DFT results

LuCuMo2O8 (space group P-1), temperature: 1200 by PET-MAD corrected by r²SCAN, by classical dynamics at 300 K → linear thermal expansivity at 300 K by molecular dynamics using an interatomic potential corrected by density functional theory 11.0 ppm/K
thorite (thorium silicate), temperature: 1200 by PET-MAD corrected by r²SCAN, by classical dynamics at 300 K → linear thermal expansivity at 300 K by molecular dynamics using an interatomic potential corrected by density functional theory 4.1 ppm/K